Calculations on the iron aluminum silicide Fe3AlSi2 in P4/mmm with DFT (PBEsol) yield a formation energy per atom of -0.60 eV atom⁻¹.
With r2SCAN meta-GGA, we obtain for a neutral vacancy on the O sublattice (5-fold site) in lanthanum nickel oxide LaNiO3 in Imma (40-atom cell, from the pure elements) a defect formation energy of 2.49 eV.
With r2SCAN+rVV10+SOC, we obtain for Pb substituting for W in WB in C2/c (1 in 14) a DOS within ~0.4 eV of EF of 0.383 states/eV per atom.
With r2SCAN+D3(BJ), we obtain for W2Se3Te in Pm a V/N of 22.7 Å^3/atom.